Formula	Space group	Case	measured	Theory	Result
SiC	Cmmm	+0.8% biaxial strain in the (001) plane	unstrained SiC (6H, P63mc): density = 3.21 g/cm³	r2SCAN+D3(BJ)	lattice constant a 3.821 Å; lattice constant b 9.703 Å; lattice constant c 3.134 Å; density 2.292 g/cm³; mean distance to the nearest neighbour 1.623 Å; shortest distance from C to its first shell of neighbours 1.372 Å
Cs3RbCu2P2	Pm	-	-	r²SCAN	lattice constant a 6.342 Å; lattice constant b 6.233 Å; lattice constant c 6.980 Å; density 4.345 g/cm³; mean distance to the nearest neighbour 2.893 Å; β of the conventional cell 111.2 °